- monoclinic Ga₅AlP₆ (Cm, #8), +2% biaxial strain in the (001) plane, other dimensions held: DFT-PBE calculated direct band gap 1.435 eV
- tetragonal CaCu₂O₂ (I4₁/amd, #141): DFT-PBE calculated direct band gap 1.513 eV
- monoclinic SnGeSi₂O₈ (Pm, #6), +1% biaxial strain in the (001) plane: DFT-PBE calculated direct band gap 2.048 eV
- tetragonal Sr₂ZrTiO₆ (I4/m, #87): WC calculated direct band gap 2.669 eV